bare TiN(100) vs. a-SiO2, σ(OH) = 4.1 nm⁻², initial uptake of WF6 after the inhibitor butanethiol (100 Pa; a full layer wherever it stays), precursor at 10 Pa / transition-state theory on r2SCAN+rVV10 (no better than guessing on published processes) (remark: this method missed its lab check on sticking probabilities; first steps on ideal surfaces, not a film's selectivity; one patch of a glass that a learned potential made; the limits are for a further step that takes 1 s or no time; the slab has a lower form; this approach missed its lab check on selectivity; uptake on TiN(100) may be too high) / lower bound of log10 of the TiN(100)-to-SiO2 uptake-rate ratio at 400 °C -8.8 / lower bound of log10 of the TiN(100)-to-SiO2 uptake-rate ratio at 550 °C -9.3 / log10(r_TiN(100)/r_SiO2) upper bound (400 °C) -7.8 / log10(r_TiN(100)/r_SiO2) upper bound (550 °C) -6.3